DFT results

| formula | system | functional | result |
|---|---|---|---|
| gaseous GaMe2(NCO) | name: (isocyanato)dimethylgallium | ωB97X-D3(BJ) | distance between the central Ga atom and a coordinating C atom 1.950 Å; distance between the gallium and nitrogen atoms 1.865 Å; θ_C-Ga-C 133 deg; smallest ∠(C–Ga–N) 113 deg; widest angle at gallium between Ga–C and Ga–N bonds 114 deg |
| gaseous Ga(iPr) | name: isopropylgallium | ωB97X-D3(BJ) | distance between the central Ga atom and a coordinating C atom 2.039 Å |
| gas-phase adduct of Ga(CH₃)₃ with CH₃OH preceding protonolysis to Ga(CH₃O)(CH₃)₂ and CH₄ | spin singlet | ωB97X-D3(BJ) | scissile Ga–C bond distance 1.99 Å; bond order (Mayer) of the Ga–C bond broken on going from reactants to products 1.02; scissile H–O bond distance 0.97 Å; bond order (Mayer) of the H–O bond broken on going from reactants to products 0.95; Ga–O distance (bond formed in the reaction) 2.20 Å; Mayer bond index of the Ga-O bond that the reaction creates 0.26 |
| gas-phase reaction Ga(CH₃)₃ + H₂O₂ → Ga(CH₃)₂(OOH) + CH₄ | - | ωB97X-D3(BJ) | distance between the Ga and C atoms of the reacting bond in the first reactant 1.97 Å; Mayer bond order of the first reactant's reacting gallium–carbon bond 1.03; Ga partial charge in the first reactant (Hirshfeld scheme) 0.52 e; second reactant's reacting H–O bond length 0.97 Å; MBO of the reacting H–O bond in reactant 2 0.98 |
| gaseous GaMe(OAc)⁻ | singlet, anion of: (acetato)(methyl)gallium | ωB97X-D3(BJ) | distance between the central Ga atom and a coordinating C atom 2.078 Å; smallest gallium–oxygen internuclear separation (central atom to ligand) 2.307 Å; longest Ga–O distance from the central atom to a ligand 2.389 Å; θ_C-Ga-O 90 deg; θ_O-Ga-O 56 deg |
| gaseous GaMe(OSiH3)⁻ | singlet, anion of: methyl(siloxo)gallium | ωB97X-D3(BJ) | distance between the gallium and carbon atoms 2.075 Å; distance between the gallium and oxygen atoms 1.958 Å; θ_C-Ga-O 93 deg |
| gaseous Ga(tBu)3⁻ | doublet, anion of: tris(tert-butyl)gallium | ωB97X-D3(BJ) | distance between the central Ga atom and a coordinating C atom 2.084 Å; θ_C-Ga-C 112 deg |
| gaseous GaMe2(NEtMe) | - | PBE0-D3(BJ) | d_Ga-C (central atom-ligand bond) 1.956 Å; d_Ga-N (central atom-ligand bond) 1.825 Å; partial charge on the central Ga from IAO population analysis 0.89 e; Bader partial charge on the Ga centre 1.40 e |
| metathesis reaction Ga(CH₃)₃ + Zn(C₂H₅)₂ → Ga(C₂H₅)(CH₃)₂ + Zn(C₂H₅)(CH₃) in the gas phase | - | ωB97X-D3(BJ) | distance between the Ga and C atoms of the reacting bond in the first reactant 1.97 Å; Mayer bond order of the first reactant's reacting gallium–carbon bond 1.03; Ga partial charge in the first reactant (Hirshfeld scheme) 0.52 e; second reactant's reacting Zn–C bond length 1.96 Å; MBO of the reacting Zn–C bond in reactant 2 0.97; Zn Hirshfeld charge (reactant 2) 0.48 e |
| gaseous Ga(vinyl)2 | name: divinylgallium | ωB97X-D3(BJ) | distance between the central Ga atom and a coordinating C atom 1.974 Å; θ_C-Ga-C 121 deg |
| reactant adduct in the vapor-phase ligand-exchange step Ga(CH₃)₃ + Zn(C₂H₅)₂ → Ga(C₂H₅)(CH₃)₂ + Zn(C₂H₅)(CH₃) | spin singlet | ωB97X-D3(BJ) | scissile Ga–C bond distance 2.00 Å; bond order (Mayer) of the Ga–C bond broken on going from reactants to products 0.96; scissile Zn–C bond distance 2.00 Å; bond order (Mayer) of the Zn–C bond broken on going from reactants to products 0.86; Ga–C distance (bond formed in the reaction) 2.58 Å; Mayer bond index of the Ga-C bond that the reaction creates 0.14 |
| gaseous Ga(CH2Ph)Cl2⁺ | doublet, cation of: (benzyl)dichlorogallium | ωB97X-D3(BJ) | distance between the central Ga atom and a coordinating C atom 2.066 Å; distance between the central Ga atom and a coordinating Cl atom 2.088 Å; θ_C-Ga-Cl 115 deg; θ_Cl-Ga-Cl 130 deg |